Compound & Symmetry & System & measured & Theory & Remark & Result \\
\hline
W$_2$B$_3$ & Imm2, No. 44 & (010) surface, 12.3 Å thick film & - & HISS & - & WF 4.97 eV \\
In$_6$AlP$_7$ & Cm, No. 8 & neutral indium vacancy defect (site 3 of 3), pure-element reservoirs, 28-atom supercell & - & MACE-MPA-0 (machine-learned potential) & - & defect formation enthalpy ΔH$_f$ 3.16 eV \\
Mn$_2$AlSi & - & (100) film, ~8 Å thick, indexed on the ordered crystal's axes, outermost Al replaced by Ga & - & DFT-PBEsol & - & mean NN distance 2.499 Å; height difference Δz between the highest and lowest atoms 6.279 Å; nearest-neighbour distance from a substitution site to the rest of the slab 2.558 Å \\
Ti3CN2 & P21/m & - & - & DFT-PBEsol & - & mean density of states in a window of roughly ±0.4 eV centred on E$_F$ 0.348 states/eV per atom \\
Co4CuAl5 & P4/mmm & (101) surface, 11.1 Å film & - & HSE12s & doubtful: it includes the strain energy of another functional's geometry & γ$_{surf}$ -0.24 J m-2 \\
Ga$_4$N$_2$PAs & Cm, No. 8 & (010) surface, 7.1 Å thick film & - & r2SCAN+D4 & - & E$_{vac}$ − E$_{VBM}$ 5.33 eV \\
InSiTe$_3$ & P$\bar{3}$1m, No. 162 & aluminum incorporated on the tellurium sublattice, substituted fraction x = 1/18 & - & DFT (r2SCAN) & doubtful: it includes the strain energy of another functional's geometry & substitution energy E$_{sub}$ 1.85 eV \\
ZrTi$_3$C$_3$N & R3m, No. 160 & neutral zirconium vacancy defect, pure-element reservoirs, 32-atom supercell & - & DFT-PBEsol & - & defect formation enthalpy ΔH$_f$ 6.73 eV \\
Ti$_2$Te & I4/mmm, No. 139 & (100) surface, 8.7 Å thick film & - & hybrid DFT (HSE06) & - & calculated bandgap 0.00 eV \\
Mo3Ir & Pm-3n & Hf substituting for Ir, 1 in 8 & - & GAM & doubtful: it includes the strain energy of another functional's geometry & substitution energy E$_{sub}$ 0.64 eV \\
KH & Fm-3m & neutral Cu interstitial, 32-atom cell & - & DFT-PBEsol & - & calculated widest gap in the density of states around E$_F$ 2.071 eV; calculated occupied-unoccupied gap 0.000 eV \\
ZrRh$_8$Sb$_2$ & Immm, No. 71 & neutral hydrogen interstitial defect, cell size N$_{atoms}$ = 33 & - & vdW-DF-cx & - & mean density of states in a window of roughly ±0.4 eV centred on E$_F$ 0.785 states/eV per atom \\
Nb$_5$VW$_4$ & P4/mmm, No. 123 & (101) surface, 9.4 Å thick film & - & r2SCAN+SOC & - & WF 3.84 eV \\
Sc$_4$Zn & I4/mmm, No. 139 & (101) surface, 9.6 Å thick film & - & rev-vdW-DF2 & - & mean density of states in a window of roughly ±0.2 eV centred on E$_F$ 1.568 states/eV per atom \\
TiCoGe & Pnma, No. 62 & - & - & hybrid DFT (HSE06) & - & heat of formation -0.46 eV atom⁻¹ \\
Fr$_5$BrClI$_3$ & Cm, No. 8 & - & - & DFT-PBEsol & - & mean atomic volume 53.4 A^3/atom \\
LaYPd$_5$Ga$_2$ & P4/mmm, No. 123 & neutral lanthanum-on-yttrium antisite, pure-element reservoirs, 36-atom supercell & - & DFT (r2SCAN) & - & defect formation enthalpy ΔH$_f$ -0.03 eV \\
MgAlGaTe4 & C2 & - & - & revTPSS & doubtful: it includes the strain energy of another functional's geometry & E$_{mix}$ (ref. MgGa$_2$Te$_4$ and MgAl$_2$Te$_4$, both I$\bar{4}$) 1.994 meV atom⁻¹ \\
Au4Cu2Zn3 & C2/m & (001) surface, 17.7 Å film & - & BEEF-vdW & - & WF 4.71 eV \\
orthorhombic barium orthosilicate & Pnma, No. 62 & strontium incorporated on the barium sublattice (7-fold site), substituted fraction x = 1/8 & - & DFT (r2SCAN) & - & unit cell dimension a 7.480 Å; lattice parameter b 5.781 Å; unit-cell edge length c 10.16 Å; average of the 7 shortest interatomic distances from the doping site 2.644 Å; change in average atomic volume -1.831 % \\
Ca$_5$Zn$_4$Ga & P4/mmm, No. 123 & (101) surface, 7.1 Å thick film & - & vdW-DF & - & WF 2.11 eV \\
Pd7CuP2 & I4/mmm & (100) surface, 5.8 Å film & - & hybrid DFT (HSE06) & doubtful & mean density of states in a window of roughly ±0.2 eV centred on E$_F$ 0.256 states/eV per atom \\
Nb$_3$In & Pm$\bar{3}$n, No. 223 & titanium incorporated on the niobium sublattice, substituted fraction x = 1/24 & - & BLYP & doubtful: it includes the strain energy of another functional's geometry & substitution energy E$_{sub}$ -0.27 eV \\
Ti$_2$TaNi$_2$Al$_5$ & P4/mbm, No. 127 & - & - & PET-OMat-S (machine-learned potential) & - & arithmetic mean of the Voigt and Reuss shear moduli 70.29 GPa; aggregate Young's modulus Y (VRH) 179.5 GPa; C11 209.9 GPa; C12 90.45 GPa; C13 99.43 GPa; C33 209.5 GPa \\
LaHf$_2$Ir$_2$ & I4/mmm, No. 139 & (100) surface, 6.7 Å thick film & - & hybrid DFT (HSE06) & - & mean density of states in a window of roughly ±0.2 eV centred on E$_F$ 0.627 states/eV per atom \\
H$_6$AsNO$_4$ & I$\bar{4}$2d, No. 122 & silicon incorporated on the arsenic sublattice, substituted fraction x = 1/4 & - & hybrid DFT (HSE06) & doubtful: the cell's symmetry or starting geometry may have kept it from a lower structure & maximum spin magnetic moment on a single atom 0.211 Bohr magnetons \\
palmierite-type Ba$_3$Nb$_2$O$_8$ & - & bromine incorporated on the oxygen sublattice (2-fold site), substituted fraction x = 1/16 & - & vdW-DF-cx & - & net spin magnetic moment per cell 1.002 Bohr magnetons; maximum spin magnetic moment on a single atom 0.643 Bohr magnetons \\
LiMnF$_4$ & P2$_1$/c, No. 14 & (001) surface, 13.1 Å thick film & - & HISS & - & E$_{vac}$ − E$_{VBM}$ 9.81 eV \\
ordered Ta$_{0.25}$Nb$_{0.75}$N & Amm2, No. 38 & bismuth incorporated on the niobium sublattice (site 2 of 3), substituted fraction x = 1/9 & - & DFT (r2SCAN) & - & unit cell dimension a 2.971 Å; lattice parameter b 5.870 Å; unit-cell edge length c 10.27 Å; average of the 6 shortest interatomic distances from the doping site 2.444 Å; change in average atomic volume 3.300 % \\
mercury selenide (HgSe) & Pnma, No. 62 & - & HgSe (zinc blende, F-43m): electron mass = 0.03 m_e & mBJ & doubtful & electron band mass 0.61 m0 \\
In$_4$Al$_4$P$_7$As & Pm, No. 6 & gallium incorporated on the indium sublattice (site 3 of 4), substituted fraction x = 1/8 & - & mTASK & - & calculated widest gap in the density of states around E$_F$ 2.381 eV; calculated occupied-unoccupied gap 2.381 eV \\
BeGePAs & I2$_1$2$_1$2$_1$, No. 24 & silicon incorporated on the phosphorus sublattice, substituted fraction x = 1/16 & - & hybrid DFT (HSE06) & doubtful: it includes the strain energy of another functional's geometry & substitution energy E$_{sub}$ 2.08 eV \\